According to r²SCAN+U, BaCrF$_5$ [C2/c, #15] has a ρ$_{calc}$ of 3.86 g/cm³.
According to r²SCAN, Rh$_3$Bi$_2$As [Cmc2$_1$, #36] has a mean Rh Bader volume of 17.6 Å^3, a mean Bi Bader volume of 22.9 Å^3 and a mean As Bader volume of 16.0 Å^3.
At the r²SCAN+rVV10 level, Ag$_3$TeSe$_3$Cl [R3m, #160] shows a nearest-neighbour bond length d(Te–Se) of 2.53 Å, a nearest-neighbour bond length d(Ag–Se) of 2.59 Å and a nearest-neighbour bond length d(Ag–Cl) of 2.67 Å.
At the r²SCAN level, Mg$_2$Ni$_6$N [Fm-3m, #225] shows a Ni 3d electron count per atom (filled states) of 8.9, a centre of gravity of the occupied Ni 3d states with respect to the Fermi energy of -2.07 eV, a N 2p electron count per atom (filled states) of 4.3 and a centre of gravity of the occupied N 2p states with respect to the Fermi energy of -7.34 eV.
At the r²SCAN level, NiCo$_5$S$_8$ [F-43m, #216] shows a logarithmic derivative of the magnetic moment with respect to volume of 3.12 and a bulk modulus under hydrostatic loading of 107 GPa.
At the r²SCAN level, Mn$_2$RuIr$_6$ [P-1, #2] shows a density of states at the Fermi level with spin-orbit coupling of 0.95 per eV per atom and an E$_{coh}$ (SOC) of 5.81 eV per atom.
At the r²SCAN+rVV10 level, UNBr [P4/nmm, #129] shows a zz component of the N electric-field-gradient tensor in its principal axis system of 0.45 ×10²¹ V/m², a nitrogen electric field gradient (EFG) asymmetry parameter of 0.19, a N quadrupolar coupling constant C$_Q$ (absolute value) of 0.224 MHz, a highest nuclear quadrupole resonance frequency of nitrogen of 0.178 MHz, a zz component of the Br electric-field-gradient tensor in its principal axis system of -4.14 ×10²¹ V/m² and a bromine electric field gradient (EFG) asymmetry parameter of 0.00.
At the r²SCAN level, MgTi4Se8 [R-3m] shows a nearest-neighbour bond length d(Ti–Se) of 2.56 Å and a nearest-neighbour bond length d(Mg–Se) of 2.69 Å.
According to r²SCAN, NbPtAu [Cmcm, #63] has a cell volume per atom of 16.5 Å^3/atom.
At the r²SCAN level, the 193Ir Mössbauer spectrum of RuIr5B4 [C2/m] shows a site-averaged isomer shift δ$_{IS}$ (rel. to Ir metal) of 0.01 mm/s.
According to r²SCAN, Sr$_3$Mg$_3$In$_8$ [Immm, #71] has a R(450 nm) of 67 %, a R(550 nm) of 66 %, a R(633 nm) of 63 % and a R(650 nm) of 62 %.
According to r²SCAN, LaTiOsO6 [P312] has an Os-projected spin moment magnitude from a calculation with spin-orbit coupling of 1.34 μB.
At the r²SCAN level, Ca$_6$Mg$_7$ [R-3m, #166] shows a R(450 nm) of 67 %, a R(550 nm) of 80 %, a R(633 nm) of 85 % and a R(650 nm) of 85 %.
At the HSE06 level, Na$_2$TlHgF$_8$ [P-1, #2] shows a calculated lowest direct bandgap of 2.27 eV and a calculated energy gap including spin-orbit interaction of 2.21 eV.
According to r²SCAN+rVV10, Cs$_5$At$_2$Cl$_3$ [C2/m, #12] has a Bader partial charge averaged over Cs sites of 0.83 e, a Bader partial charge averaged over At sites of -0.79 e and a Bader partial charge averaged over Cl sites of -0.86 e.
According to r²SCAN, La2YAg [P4mm] has an Ag 4d electron count per atom (filled states) of 9.7 and a centre of gravity of the occupied Ag 4d states with respect to the Fermi energy of -5.05 eV.